First-principles data

HSEsol run on Rb2CuTaS4 in Fddd, No. 70 finished: magnetic moment = 0.00 μ_B/atom